First-principles data

We ran DFT-PBEsol on the band of the Mo-O stretch of O bonded to Mo (one mode per cell) at the reacting site after the step MoO2Cl2 → MoO2Cl* + Cl* on bare AlN(10-10) (A_cell = 0.9 nm²) (remark: the product may have lower forms) and found that its harmonic vibrational frequency is 1006 cm^-1. When the cross-layer V_Se–C_Se complex in freestanding single-layer 2H-WSe2 is calculated with r2SCAN+rVV10 (remark: a lower bound, as the guest's own compounds aren't counted; not checked against measurements), the E_f (q = 0), W-rich, μ_C from graphite is 3.12 eV and the E_f (q = 0), Se-rich, μ_C from graphite is 4.74 eV. We ran r2SCAN ΔSCF on r2SCAN+rVV10 geometries on a surface Ru atom (bonded to 2 H and 9 Ru, and to N of the adsorbate; 0.1 Å above the adsorbate-free surface's top heavy atom; one of 2 alike) beside reacted NH (turned into NH2 (with H from the slab, on Ru)) on 1 ML H(fcc)/Ru(0001) (adsorbate coverage of 0.99 per nm²) (remark: other products may be lower) and found that its Fermi-referenced Ru 3d5/2 XPS binding energy calibrated to a single measured peak is 280.04 eV, its XPS chemical shift of Ru 3d5/2 from the substrate component is 0.05 eV, its initial-state Ru 3d5/2 chemical shift referenced to the substrate signal is 0.05 eV and its ΔBE_final(Ru 3d5/2) vs. substrate peak is 0.00 eV. We ran r2SCAN+rVV10//rev-vdW-DF2 on solid Ti(dme)Cl4 (I-42d phase, molecular solid, 4 formula units in each primitive cell) (remark: the same calculation in rev-vdW-DF2 missed its lab check on differences between like compounds) and found that its vibrationless sublimation energy Δ_subE at 0 K is 124.5 kJ/mol and its estimated sublimation enthalpy ΔH_sub at 298 K (static ΔE_sub − 2RT) is 119.5 kJ/mol. We ran rev-vdW-DF2 on the decomposition of SiH3I* to SiH3* + I* over silicon-terminated C54 TiSi2(111) with additional preadsorbed silicon (15.4 atoms/nm²) (lateral cell area: 1.36 nm²) (remark: not checked against measurements; the surface itself rearranges; the layer rearranges into a lower form than its reference; the layer is metastable) and found that its reaction energy with each species adsorbed separately is -1.58 eV. We ran CCSD(T)//ωB97X-D3(BJ) on the gas-phase dissociative electron attachment e⁻ + Zn(SMe)2 → Zn(SMe)⁻ + SMe (remark: not checked against measurements) and found that its thermochemical threshold Eth(0 K) is 1.67 eV. When the gas-phase reaction SiH2Me2 + NH3 → SiH2Me(NH2) + CH4 is calculated with ωB97M(2)//PBE0-D3(BJ), the reaction enthalpy change, ΔH_rxn (298 K) is -52.1 kJ/mol. When the aqueous equilibrium [Fe(H2O)6]²⁺ + F⁻ ⇌ [FeF(H2O)5]⁺ + H2O is calculated with ωB97M-V/SMD//B3LYP-D4 with 12 explicit outer waters (remark: this method missed its lab check; the method's mean absolute error on like measurements is 1.8 log units), the log₁₀ K_bind (25 °C) is 4.2 and the standard Gibbs free energy of reaction at 25 °C is -24.1 kJ/mol.